DFT results

Calculations on the (001) surface of Au2Cu13 (P-1) (11.0 Å film) with AM05 (remark: doubtful: it includes the strain energy of another functional's geometry) yield a surface formation energy of 1.97 J/m².